Compound  Space group  Functional  Result
Li₂PdBi  F-43m, no. 216  DFT (r2SCAN)  superconducting gap variation over the Fermi surface (r2SCAN) 22 %; intrinsic coherence length ξ0 from r²SCAN 742 nm; London magnetic penetration depth of the defect-free crystal from r2SCAN 42 nm; electron–phonon coupling constant times mean square phonon energy in r2SCAN 135 meV²; ω_log (r2SCAN) 8.0 meV
Hf₂CN  R-3m, no. 166  DFT (r2SCAN)  superconducting gap variation over the Fermi surface (r2SCAN) 31 %; intrinsic coherence length ξ0 from r²SCAN 696 nm; London magnetic penetration depth of the defect-free crystal from r2SCAN 34 nm; electron–phonon coupling constant times mean square phonon energy in r2SCAN 996 meV²; ω_log (r2SCAN) 32.4 meV
Hf₃Ge₂  P4/mbm, no. 127  DFT (r2SCAN)  superconducting gap variation over the Fermi surface (r2SCAN) 93 %; intrinsic coherence length ξ0 402 nm; London magnetic penetration depth of the defect-free crystal from r2SCAN 70 nm; electron–phonon coupling constant times mean square phonon energy in r2SCAN 145 meV²; ω_log (r2SCAN) 14.3 meV
BaAu₂Si₂  I4/mmm, no. 139  DFT (r2SCAN)  superconducting gap variation over the Fermi surface (r2SCAN) 45 %; intrinsic coherence length ξ0 from r²SCAN 376 nm; clean-limit London penetration depth 45 nm; electron–phonon coupling constant times mean square phonon energy in r2SCAN 200 meV²; ω_log (r2SCAN) 10.3 meV
HfPdAs  P-62m, no. 189  DFT (r2SCAN)  superconducting gap variation over the Fermi surface (r2SCAN) 46 %; intrinsic coherence length ξ0 from r²SCAN 50 nm; London magnetic penetration depth of the defect-free crystal from r2SCAN 98 nm; electron–phonon coupling constant times mean square phonon energy in r2SCAN 121 meV²; ωln 9.9 meV
TlTiS2  P-3m1  DFT (r2SCAN)  superconducting gap variation over the Fermi surface (r2SCAN) 109 %; intrinsic coherence length ξ0 from r²SCAN 177 nm; London magnetic penetration depth of the defect-free crystal from r2SCAN 69 nm; electron–phonon coupling constant times mean square phonon energy in r2SCAN 225 meV²; ωln 9.4 meV
Nb₂PtSe₆  C2/m, no. 12  DFT (r2SCAN)  superconducting gap variation over the Fermi surface (r2SCAN) 132 %; intrinsic coherence length ξ0 from r²SCAN 229 nm; London magnetic penetration depth of the defect-free crystal from r2SCAN 126 nm; electron–phonon coupling constant times mean square phonon energy in r2SCAN 80 meV²; ω_log (r2SCAN) 5.8 meV
Li₇In  Fm-3m, no. 225  DFT (r2SCAN)  superconducting gap variation over the Fermi surface (r2SCAN) 40 %; intrinsic coherence length ξ0 from r²SCAN 416 nm; London magnetic penetration depth of the defect-free crystal from r2SCAN 52 nm; electron–phonon coupling constant times mean square phonon energy in r2SCAN 263 meV²; ω_log (r2SCAN) 13.3 meV; thermodynamic critical field μ₀H_c(T = 0 K) 12 mT
ThBi3  Pm-3m  DFT (r2SCAN)  superconducting gap variation over the Fermi surface (r2SCAN) 46 %; intrinsic coherence length ξ0 from r²SCAN 200 nm; London magnetic penetration depth of the defect-free crystal from r2SCAN 48 nm; electron–phonon coupling constant times mean square phonon energy in r2SCAN 29 meV²; ωln 3.7 meV
MgIrSb  F-43m, no. 216  DFT (r2SCAN)  superconducting gap variation over the Fermi surface (r2SCAN) 35 %; intrinsic coherence length ξ0 from r²SCAN 418 nm; clean-limit London penetration depth 38 nm; electron–phonon coupling constant times mean square phonon energy in r2SCAN 120 meV²; ω_log (r2SCAN) 10.6 meV